Crystal & Space group & System & Method & Remark & Result \\
\hline
CoPTa$_{4}$ & I422 & arsenic at the phosphorus position (As$_{P}$), substituted fraction x = 1/4 & PBEsol & - & energy of substitution 1.25 eV \\
Al$_{4}$SnY & F$\bar{4}$3m & neutral missing tin atom (v$_{Sn}$), simulation box of 48 atoms & HISS & - & density of states within about 0.4 eV of the Fermi energy 0.479 states/eV per atom \\
ScIrGa2 & P21/m & (001) surface, 14.4 Å film & WC & doubtful: it includes the strain energy of another functional's geometry & surface energy σ 1.30 J/m^2 \\
CCrHfN & Cm & manganese at the chromium position (Mn$_{Cr}$), substituted fraction x = 1/8 & PBEsol & doubtful & total magnetic moment per cell 0.282 Bohr magnetons; largest local magnetic moment (spin contribution) 2.011 Bohr magnetons \\
CaFeGe$_{2}$Mn & I$\bar{4}$m2 & neutral hydrogen in an interstitial position (H$_{i}$), simulation box of 25 atoms & PBEsol & - & density of states within about 0.4 eV of the Fermi energy 0.585 states/eV per atom; near-E$_{F}$ spin polarization -31.87 %; total magnetic moment per cell 16.69 Bohr magnetons; largest local magnetic moment (spin contribution) 2.201 Bohr magnetons \\
CrV$_{11}$ & Cmmm & - & LDA & - & calculated energy band gap 0.00 eV \\
Mg2CdZn2Se5 & Imm2 & - & MACE-MPA-0 (machine-learned potential) & without LO-TO splitting & ω$_{max}$(Γ) 280 cm-1 \\
Au$_{2}$GaLaSi & P4/nmm & - & PBEsol & - & stiffness matrix element C33 139.7 GPa; stiffness matrix element C44 63.83 GPa; Poisson's ratio (Voigt–Reuss–Hill average) 0.319; longitudinal wave speed c$_{L}$ in a polycrystal 4.049 km s⁻¹; polycrystalline shear wave velocity 2.087 km s⁻¹; Debye temperature from elastic wave velocities 257.7 K \\
β-indium(III) sulfide & - & selenium at the sulfur position (Se$_{S}$) (site 1 of 3), substituted fraction x = 1/24 & r2SCAN & - & energy of substitution 0.31 eV \\
Sc4Rh5In & P4/mmm & - & PET-OMAD-S+D3(BJ) (machine-learned potential) & - & G$_{Hill}$ 58.96 GPa; E$_{Hill}$ 157.4 GPa; stiffness matrix element C11 208.4 GPa; stiffness matrix element C12 140.2 GPa; stiffness matrix element C13 126.5 GPa; stiffness matrix element C33 224.6 GPa \\
Ag$_{2}$Au$_{3}$In$_{4}$ & P3m1 & neutral indium-on-silver antisite defect (In$_{Ag}$) (10-fold site), simulation box of 36 atoms & r2SCAN & - & average outward breathing displacement of the defect's nearest neighbours 0.035 Å; maximum change in position of a host atom 0.111 Å \\
(11$\bar{2}$0) Al$_{2}$As$_{5}$BGa$_{2}$ surface & R3m & thickness t = 5.8 Å & HSE06 & - & conduction band minimum below the vacuum level 4.54 eV \\